CsFe3(SeO3)2F6 (P-3m1) was studied in r2SCAN+U shifted to the HSE06 gap, where its long-wavelength refractive index equals 1.74, its electronic contribution to the dielectric constant equals 3.04, its refractive index at 589 nm equals 1.79, its optical anisotropy Δn in the long-wavelength limit equals 0.140, its optical birefringence at 589 nm equals 0.162 and its constringence equals 22.
YBi2 (Pnma, orthorhombic) was studied in r2SCAN+rVV10, where its absorption cross section per particle volume (C_abs/V) for a small sphere immersed in water, 400 to 700 nm equals 12 μm²/μm³ and its absorption cross section per particle volume (C_abs/V) for a small sphere immersed in water, 700 to 1350 nm equals 4.3 μm²/μm³.
Ta5Mn (Cmmm, orthorhombic) was studied in r2SCAN, where its net magnetic moment μ equals 0.00 μB/atom.
Ca2PdAg (Fm-3m) was studied in r2SCAN, where its formation enthalpy equals -0.47 eV atom⁻¹.